First-principles data

With r²SCAN+rVV10, we obtain for a surface O atom (bonded to H and Zn, and to Al of the adsorbate; donating an H bond to O; level with the adsorbate-free surface's top heavy atom) beside the adsorbed product of the step O-H* + AlMe3 → O-AlMe2* + CH4 on hydroxylated wurtzite ZnO(10-10) with 3.0 terminal OH, 3.0 bridging OH and 3.0 H2O per nm² (adsorbed at an areal density of 0.75/nm²) (remark: the product may have lower forms) a bonded O–H distance of 0.99 Å, a bonded O–Zn distance of 1.96 Å, a bond length between surface O and adsorbate Al of 1.80 Å and a H···O distance of the donated hydrogen bond of 1.74 Å.